## K$_5$Cl$_4$I in R$\bar{3}$m, rhombohedral, at p = 1 GPa
PET-OMat-S (machine-learned potential) results
volume: 33.0 Å³ per atom

## BeGeCTe in I212121, -0.8% uniaxial strain along [100]
PET-OMAD-S (machine-learned potential) results
volume: 16.6 Å³ per atom

## WAl2 in Cmmm, on the lattice of TiAl2
GGA-PBEsol results
calculated band gap: 0.00 eV

## B$_2$AlN$_3$ in Imm2, orthorhombic
GGA-PBEsol results
bulk modulus: 302 GPa

## TaMoN$_2$ in Imm2, orthorhombic, +2.4% uniaxial deformation along [010]
GGA-PBEsol results
density of states within about 0.2 eV of the Fermi level: 0.411 states/eV per atom
energy relative to the unstrained cell: 12.44 meV/atom
uniaxial stress, positive in tension: 16.22 GPa

## GeSSe in P3m1, trigonal
PBE+D3(BJ) results
remark: without LO-TO splitting
top optical phonon: 351 cm⁻¹

## CaBi$_2$SnO$_6$ in R$\bar{3}$, rhombohedral, -0.75% isotropic strain within the (0001) plane
MACE-MPA-0+D3(BJ) (machine-learned potential) results
volume: 15.0 Å³ per atom

## Fe$_2$Co$_3$Cu$_3$ in P4mm, tetragonal, +3.6% isotropic strain within the (001) plane
r²SCAN results
net moment: 1.40 μB per atom

## In4As3P in P-43m, +2.25% uniaxial strain along [001], other dimensions held
AM05 results
energy relative to the unstrained cell: 3.559 meV/atom
uniaxial stress, positive in tension: 1.783 GPa

## CuO in P6$_3$mc, hexagonal
r²SCAN results
energy of formation: -0.52 eV per atom
lab value: CuO (tenorite, C2/c): formation enthalpy = -157.3 kJ/mol (298 K)

## H$_2$SO$_3$ in P1, triclinic
HSE06@PBE results
calculated band gap: 6.97 eV

## SnSiGe2 in P-4m2, +2% biaxial strain in the (001) plane
GGA-PBE results
strain normal to the (001) plane: -1.594 %

## Ta$_6$AlGeC$_4$ in P$\bar{6}$m2, hexagonal
PET-OMAD-S (machine-learned potential) results
lowest optical phonon at the zone centre (negative if imaginary): 49.91 cm⁻¹

## Nb$_8$Ni$_2$SiSb in P422, tetragonal
GGA-PBEsol results
energy of formation: -0.22 eV per atom

## Ca$_2$Cr$_2$O$_5$ in Pbam, orthorhombic, -1% isotropic strain within the (001) plane
r²SCAN results
remark: not the ground state
net moment: 0.67 μB per atom

## Sr$_3$HfTiO$_7$ in I4mm, tetragonal, +2.4% uniaxial deformation along [100]
GGA-PBEsol results
energy relative to the unstrained cell: 5.947 meV/atom
uniaxial stress, positive in tension: 5.811 GPa

## CaMn2PAs in P3m1, at 8 GPa
r2SCAN+rVV10 results
density of states within about 0.2 eV of the Fermi level: 0.136 states/eV per atom
largest spin moment on one atom: 3.879 μB

## SnZrWTe$_6$ in P3m1, trigonal
r2SCAN+rVV10 results
density of states within about 0.2 eV of the Fermi level: 0.452 states/eV per atom

## LuIn$_3$ in Pm$\bar{3}$m, cubic
SCAN results
density of states within about 0.2 eV of the Fermi level: 0.399 states/eV per atom

## GaS, 2D sheet, in-plane uniaxial ε = +6%, ⊥ shortest lattice translation
PBE0@PBE results
calculated band gap: 3.25 eV

## GeSi$_7$ in P$\bar{4}$3m, cubic, (001) plane strained biaxially by -3.6%, remaining dimensions unchanged
PET-MAD-S 1.6 (machine-learned potential) results
remark: without LO-TO splitting
top optical phonon: 549 cm⁻¹

## GaAlBN$_3$ in P3m1, trigonal
r²SCAN results
volume: 9.3 Å³ per atom

## ZrN in P6$_3$/mmc, hexagonal, +0.75% isotropic strain within the (10$\bar{1}$0) plane
revPBE results
density of states within about 0.2 eV of the Fermi level: 0.285 states/eV per atom

## TaRuN$_2$ in P$\bar{6}$, hexagonal
PET-MAD-S 1.6 (machine-learned potential) results
volume: 11.0 Å³ per atom